{"compound": "CaMgSbI", "space_group": "R-3m", "method": "r2SCAN+D3(BJ)", "hole effective mass (harmonic mean over directions) [mₑ]": 0.454}
{"compound": "monoclinic AsCo₂SbTe₂", "space_group": "P2₁, #4", "method": "PBEsol+U", "remark": "doubtful: the gap is so narrow that the bands may be inverted", "hole effective mass (harmonic mean over directions) [mₑ]": 0.248}
{"compound": "tetragonal Ag₂MgS₄Sn", "space_group": "P4̄2m, #111", "method": "PBEsol", "hole effective mass (harmonic mean over directions) [mₑ]": 0.283, "Voigt–Reuss–Hill shear modulus [GPa]": 15.61, "modulus of elasticity (Hill average) [GPa]": 43.17, "single-crystal elastic constant C11 [GPa]": 72.90, "single-crystal elastic constant C12 [GPa]": 55.83}
{"compound": "rhombohedral Al₅In₂Sb₇", "space_group": "R3m, #160", "method": "r2SCAN", "hole effective mass (harmonic mean over directions) [mₑ]": 0.196, "Voigt–Reuss–Hill shear modulus [GPa]": 29.12, "modulus of elasticity (Hill average) [GPa]": 73.59, "single-crystal elastic constant C11 [GPa]": 95.62, "single-crystal elastic constant C12 [GPa]": 32.43}
{"compound": "orthorhombic AsBr₅CsRb", "space_group": "Imm2, #44", "method": "PBEsol", "hole effective mass (harmonic mean over directions) [mₑ]": 1.902, "Voigt–Reuss–Hill shear modulus [GPa]": 5.91, "modulus of elasticity (Hill average) [GPa]": 14.93, "max. Γ phonon freq. (computed cell) [cm^-1]": 270.4, "alloy formation enthalpy from the I4mm parent compounds Cs₂AsBr₅ and Rb₂AsBr₅ [meV/atom]": 1.838, "Poisson's ratio from the Hill-averaged bulk and shear moduli": 0.264}
{"compound": "CdAsS2Br", "space_group": "C2/m", "method": "PBEsol", "hole effective mass (harmonic mean over directions) [mₑ]": 0.808}
{"compound": "tetragonal CdSb₄Si₂Zn", "space_group": "I4̄, #82", "method": "PBEsol", "hole effective mass (harmonic mean over directions) [mₑ]": 0.070, "Voigt–Reuss–Hill shear modulus [GPa]": 27.70, "modulus of elasticity (Hill average) [GPa]": 70.90, "single-crystal elastic constant C11 [GPa]": 79.88, "single-crystal elastic constant C12 [GPa]": 40.17, "single-crystal elastic constant C13 [GPa]": 41.69}
{"compound": "cubic LaPdSb", "space_group": "F4̄3m, #216", "method": "rSCAN", "hole effective mass (harmonic mean over directions) [mₑ]": 0.175}
{"compound": "monoclinic LiO₄TlZn₃", "space_group": "Cm, #8", "method": "MN15-L", "hole effective mass (harmonic mean over directions) [mₑ]": 0.851}
{"compound": "monoclinic AuNaPbTe₂", "space_group": "P2/c, #13", "method": "PBEsol", "hole effective mass (harmonic mean over directions) [mₑ]": 0.424, "Voigt–Reuss–Hill shear modulus [GPa]": 9.54, "modulus of elasticity (Hill average) [GPa]": 25.59, "Poisson's ratio from the Hill-averaged bulk and shear moduli": 0.342, "polycrystalline longitudinal sound velocity [km/s]": 2.334, "aggregate shear-wave velocity V_S [km/s]": 1.145}
{"compound": "HgZn2S3", "space_group": "R3m", "method": "PBEsol", "hole effective mass (harmonic mean over directions) [mₑ]": 0.299, "Voigt–Reuss–Hill shear modulus [GPa]": 25.39, "modulus of elasticity (Hill average) [GPa]": 68.02, "single-crystal elastic constant C11 [GPa]": 100.8, "single-crystal elastic constant C12 [GPa]": 52.38}
{"compound": "orthorhombic AgLuOS", "space_group": "Cmme, #67", "method": "HSE06", "remark": "doubtful", "hole effective mass (harmonic mean over directions) [mₑ]": 0.473}
{"compound": "orthorhombic LuN₃Y₂", "space_group": "Imm2, #44", "method": "AM05", "hole effective mass (harmonic mean over directions) [mₑ]": 1.511}
{"compound": "triclinic H₄LiNa₃S₄", "space_group": "P1, #1", "method": "LDA", "remark": "doubtful", "hole effective mass (harmonic mean over directions) [mₑ]": 1.594}
{"compound": "Ca3PIBr2", "space_group": "P4/mmm", "method": "LDA", "hole effective mass (harmonic mean over directions) [mₑ]": 0.355}
{"compound": "monoclinic Cl₆SbTl", "space_group": "C2/m, #12", "method": "PBEsol", "hole effective mass (harmonic mean over directions) [mₑ]": 1.553, "Voigt–Reuss–Hill shear modulus [GPa]": 3.12, "modulus of elasticity (Hill average) [GPa]": 8.09, "Poisson's ratio from the Hill-averaged bulk and shear moduli": 0.298, "polycrystalline longitudinal sound velocity [km/s]": 1.742}
{"compound": "trigonal CaTe₆Zn₅", "space_group": "P3m1, #156", "method": "PBEsol", "hole effective mass (harmonic mean over directions) [mₑ]": 0.351}
{"compound": "monoclinic Al₂Cu₂SSeTe₂", "space_group": "C2, #5", "method": "r2SCAN", "hole effective mass (harmonic mean over directions) [mₑ]": 0.400, "max. Γ phonon freq. (computed cell) [cm^-1]": 382.5, "alloy formation enthalpy from the I212121 parent compounds CuAlSTe and CuAlSeTe [meV/atom]": -1.552}
{"compound": "trigonal C₂SnZr", "space_group": "P3m1, #156", "method": "PBEsol", "remark": "doubtful", "hole effective mass (harmonic mean over directions) [mₑ]": 1.480}
{"compound": "tetragonal Bi₂Li₂O₂SSe", "space_group": "P4mm, #99", "method": "vdW-DF2", "hole effective mass (harmonic mean over directions) [mₑ]": 0.879}
{"compound": "Cd2BeSeTe2", "space_group": "Imm2", "method": "r2SCAN", "hole effective mass (harmonic mean over directions) [mₑ]": 0.256, "Voigt–Reuss–Hill shear modulus [GPa]": 18.83, "modulus of elasticity (Hill average) [GPa]": 50.17, "Poisson's ratio from the Hill-averaged bulk and shear moduli": 0.332, "polycrystalline longitudinal sound velocity [km/s]": 3.689}
{"compound": "tetragonal S₄Sc₂Sr", "space_group": "I422, #97", "method": "PBEsol", "hole effective mass (harmonic mean over directions) [mₑ]": 1.164}
{"compound": "Li4SrAs2", "space_group": "R-3m", "method": "PBEsol", "hole effective mass (harmonic mean over directions) [mₑ]": 0.340, "Voigt–Reuss–Hill shear modulus [GPa]": 33.92, "modulus of elasticity (Hill average) [GPa]": 79.06, "single-crystal elastic constant C11 [GPa]": 96.94, "single-crystal elastic constant C12 [GPa]": 16.57}
{"compound": "orthorhombic Hf₂N₂Se", "space_group": "Immm, #71", "method": "WC", "hole effective mass (harmonic mean over directions) [mₑ]": 0.279}